Computed values

We ran HISS on triclinic Cu7GaAl4 (001) (space group P-1) (6.3 Å film) and found that its calculated band-gap energy is 0.00 eV.
We ran HSE12 on the (010) surface of CsCNSe (space group Pnma) (6.3 Å film) and found that its calculated band-gap energy is 4.97 eV.
We ran DFT-HSE06 on hexagonal CaRuO3 (space group P6322) and found that its calculated band-gap energy is 0.00 eV. When CaRuO3 (Pnma) is measured, the band gap is 0 eV (a metal, no gap).
We ran DFT-PBEsol on orthorhombic Sc3SiSe2 (100) (space group Immm) (7.6 Å film) and found that its calculated band-gap energy is 0.00 eV.
We ran DFT-HSE06 on monoclinic InAl3P2As2 (010) (space group Cm) (8.0 Å film) and found that its calculated band-gap energy is 1.98 eV.
When orthorhombic RbBaBr3 (space group Pmmn) is calculated with DFT-r2SCAN, the calculated band-gap energy is 4.73 eV.
We ran DFT-HSE06 on a (110) film of BaCd (about 9 Å thick, with Sr for the outermost Ba) and found that its calculated band-gap energy is 0.00 eV.
When monoclinic Ru3Co2Ni2 (space group Cm) is calculated with BEEF-vdW, the calculated band-gap energy is 0.00 eV.
When tetragonal TiNi2Ga (space group P4/mmm) is calculated with HSE12+SOC, the calculated band-gap energy is 0.00 eV.
We ran MS-PBEl on a (110) film of Pd3In2Sb (about 12 Å thick (on the ordered crystal's own axes)) and found that its calculated band-gap energy is 0.00 eV.
When tetragonal Cr3Al4 (100) (space group I4/mmm) (4.5 Å film) is calculated with DFT-PBEsol (remark: doubtful), the calculated band-gap energy is 0.00 eV.
We ran HSEsol on the (110) surface of Ta2MoMn (space group P4/mmm) (8.8 Å film) and found that its calculated band-gap energy is 0.00 eV.